First-principles data

## amorphous Si$_3$N$_4$ with 4.3×10¹⁴ cm⁻² NH$_2$ and 4.3×10¹⁴ cm⁻² NH, (cyclopentadienyl)tris(dimethylamido)hafnium adsorbed on a full inhibitor layer of benzenethiol (bound by PhSH + NH2* → C6H5S* + NH3; 3.4 per nm²), 1.16 nm² of surface per supercell
optB88-vdW//r2SCAN+rVV10 results
remark: not checked against measurements; one patch of a glass that a learned potential made; the slab has a lower form
molecular adsorption energy (negative if bound): -1.00 eV

## amorphous SiO2 with 4.1 OH per nm², H2O adsorbed on a full inhibitor layer of pivalic acid (bound by tBuCOOH + OH* → C5H9O2* + H2O; 2.8 per nm²), 1.45 nm² cell
optB88-vdW//r2SCAN+rVV10 results
remark: r2SCAN+rVV10 missed its lab check on layers' densities and losses; one patch of a glass that a learned potential made; the slab has a lower form
molecular adsorption energy (negative if bound): -0.56 eV

## Si(100)-2×1:H, with a single H on every dimer atom, tricarbonyl(1,3-cyclohexadiene)ruthenium adsorbed, 1.18 nm² of surface per supercell
rev-vdW-DF2//r2SCAN+rVV10 results
remark: not checked against measurements
molecular adsorption energy (negative if bound): -0.46 eV

## Cu(111) (clean surface), bis(ethylcyclopentadienyl)ruthenium adsorbed on a full inhibitor layer of pyridine (bound by pyridine → C5H4N* + ½ H2; 4.7 per nm²), 1.48 nm² of surface per supercell
optB88-vdW//r2SCAN+rVV10 results
remark: not checked against measurements
molecular adsorption energy (negative if bound): -0.75 eV